DFT results

Task: estimate the MACE-MPA-0 (machine-learned potential) result for CuZnHgBTe₄ (I4̄).
Answer: elastic constant C44 26.33 GPa, Poisson's ratio (Hill average) 0.315, longitudinal speed of sound in a polycrystal 3.351 km/s, transverse speed of sound in a polycrystal 1.741 km/s and elastic Debye temperature 192.1 K

Task: estimate the BEEF-vdW result for ordered ScAl₀.₅In₀.₅ (Fm3̄m).
Answer: elastic constant C44 66.44 GPa and Poisson's ratio (Hill average) 0.333

Q: What does GGA-PBEsol give for CuGaGe (F4̄3m)?
A: The elastic constant C44 is 30.69 GPa, the Drude plasma energy (mean over directions) is 8.169 eV, the resistivity times mean free path, ρλ (mean over directions) is 8.637 10⁻¹⁶ Ω m², the Poisson's ratio (Hill average) is 0.375, the longitudinal speed of sound in a polycrystal is 4.266 km/s and the transverse speed of sound in a polycrystal is 1.908 km/s.

Q: What does GGA-PBEsol give for Hf2Ti2As (P-3m1)?
A: The elastic constant C44 is 50.37 GPa, the Poisson's ratio (Hill average) is 0.365, the longitudinal speed of sound in a polycrystal is 4.098 km/s, the transverse speed of sound in a polycrystal is 1.891 km/s and the elastic Debye temperature is 237.0 K.

Task: estimate the SevenNet-l3i5 (machine-learned potential) result for NaRb₂TeF (P4/mmm).
Answer: elastic constant C44 16.76 GPa, Poisson's ratio (Hill average) 0.306, longitudinal speed of sound in a polycrystal 3.101 km/s, transverse speed of sound in a polycrystal 1.640 km/s and elastic Debye temperature 173.9 K

Q: What does PET-OMAD-S (machine-learned potential) give for BaLaCd₂Zn₂ (P3̄m1)?
A: The elastic constant C44 is 11.22 GPa, the Poisson's ratio (Hill average) is 0.299, the longitudinal speed of sound in a polycrystal is 3.075 km/s, the transverse speed of sound in a polycrystal is 1.646 km/s and the elastic Debye temperature is 182.9 K.

Q: What does MACE-MPA-0 (machine-learned potential) give for Sc2TiZnC (P4/mmm)?
A: The elastic constant C44 is 57.82 GPa, the Poisson's ratio (Hill average) is 0.232, the longitudinal speed of sound in a polycrystal is 6.373 km/s, the transverse speed of sound in a polycrystal is 3.764 km/s and the elastic Debye temperature is 485.2 K.

Q: What does PET-OMAD-S (machine-learned potential) give for Ta₂Nb₂CN (P3m1)?
A: The elastic constant C44 is 60.01 GPa, the Poisson's ratio (Hill average) is 0.337, the longitudinal speed of sound in a polycrystal is 5.352 km/s, the transverse speed of sound in a polycrystal is 2.653 km/s and the elastic Debye temperature is 372.6 K.

Task: estimate the SevenNet-l3i5 (machine-learned potential) result for NbZrN (P4/nmm).
Answer: elastic constant C44 48.44 GPa, Poisson's ratio (Hill average) 0.256, longitudinal speed of sound in a polycrystal 5.293 km/s, transverse speed of sound in a polycrystal 3.030 km/s and elastic Debye temperature 408.4 K

Task: estimate the GGA-PBEsol result for Ge5SnS4Se2 (P-3m1).
Answer: elastic constant C44 68.87 GPa, Poisson's ratio (Hill average) 0.216, longitudinal speed of sound in a polycrystal 5.040 km/s, transverse speed of sound in a polycrystal 3.031 km/s and elastic Debye temperature 364.3 K

Task: estimate the PET-OMat-S (machine-learned potential) result for ordered In₀.₄Al₀.₆P₀.₈As₀.₂ (R3m).
Answer: elastic constant C44 32.65 GPa, Poisson's ratio (Hill average) 0.269, Vickers hardness (empirical estimate) 5.612 GPa, longitudinal speed of sound in a polycrystal 5.714 km/s, transverse speed of sound in a polycrystal 3.213 km/s and elastic Debye temperature 371.6 K

Task: estimate the SevenNet-0 (machine-learned potential) result for MgAgZn₂ (P4/mmm).
Answer: elastic constant C44 9.38 GPa, Poisson's ratio (Hill average) 0.423, longitudinal speed of sound in a polycrystal 3.350 km/s, transverse speed of sound in a polycrystal 1.222 km/s and elastic Debye temperature 161.7 K

Task: estimate the PET-OMAD-S (machine-learned potential) result for Ba3Al2Zn (P4/mmm).
Answer: elastic constant C44 21.94 GPa and Poisson's ratio (Hill average) 0.273

Q: What does GGA-PBEsol give for ScTiFe₄ (F4̄3m) (remark: doubtful)?
A: The elastic constant C44 is 93.63 GPa, the largest spin moment on one atom is 1.668 μB, the Poisson's ratio (Hill average) is 0.289, the longitudinal speed of sound in a polycrystal is 6.214 km/s, the transverse speed of sound in a polycrystal is 3.386 km/s and the elastic Debye temperature is 480.4 K.

Task: estimate the MACE-MPA-0 (machine-learned potential) result for TiRhCu2 (P4/nmm).
Answer: elastic constant C44 62.89 GPa and Poisson's ratio (Hill average) 0.389

Task: estimate the MACE-MPA-0 (machine-learned potential) result for NbNi₄ (I4/m).
Answer: elastic constant C44 117.7 GPa, Poisson's ratio (Hill average) 0.322, longitudinal speed of sound in a polycrystal 5.994 km/s, transverse speed of sound in a polycrystal 3.074 km/s and elastic Debye temperature 445.2 K